Computed values

amorphous Ga-Zn oxide (Ga:Zn = 1:1), H atom (of a hydroxyl; nearest O at 0.988 and 1.76 Å; its O has Ga at 1.93 Å (which has 5 O), Zn at 2.05 Å (5 O)) at interstitial H (charge -1; as a hydroxyl; nearest metals Ga at 2.4 Å, Ga at 2.5 Å, Zn at 2.5 Å, Ga at 2.7 Å and Ga at 2.9 Å)
functional: LAK on r2SCAN geometries
remark: such values missed their lab check, which had only other elements; a learned potential made the glass; metals trap two of the electrons, and in HSE06 such forms are almost never as stable as charge +1; includes a lasting rearrangement of the glass
²H C_Q: 0.220 MHz
electric field gradient asymmetry parameter: 0.05

low-density a-InGaZnO₄ (ρ = 4.75 g/cm³), In atom (with a share of the trapped electrons; neighbours O at 2.12, 2.17 and 2.63 Å; nearest metal Zn at 2.73 Å; 2.98 Å from the defect) at interstitial H (charge -1; as a hydroxyl; nearest metals In at 2.5 Å, Zn at 2.5 Å, In at 2.8 Å, Ga at 2.9 Å and In at 3.0 Å)
functional: r²SCAN
remark: such values missed their lab check, which had only other elements; a learned potential made the glass; metals trap two of the electrons, and in HSE06 such forms are almost never as stable as charge +1
¹¹⁵In quadrupolar coupling constant C_Q: 426 MHz
electric field gradient asymmetry parameter: 0.77

N2H4 adsorbed on Mo(110) precovered with 8.0 O per nm², 1.12 nm² cell
functional: rev-vdW-DF2
shortest N-Mo distance (adsorbate N, surface Mo): 2.31 angstrom
N-H bond length of the adsorbed species: 1.03 angstrom
N-N bond length of the adsorbed species: 1.47 angstrom

amorphous Ga-Zn mixed oxide with a molar Ga-to-Zn ratio of 1:2, O atom (bonded to 1 Ga and 2 Zn; 3.61 Å from the defect) at an O vacancy (charge +2; the missing O was bonded to 2 Ga and 2 Zn; nearest metals Zn at 1.6 Å, Zn at 2.1 Å, Ga at 2.4 Å, Ga at 2.9 Å and Zn at 3.1 Å)
functional: r²SCAN
remark: such values missed their lab check; a learned potential made the glass; includes a lasting rearrangement of the glass
¹⁷O quadrupole coupling constant (C_Q): 4.89 MHz
electric field gradient asymmetry parameter: 0.17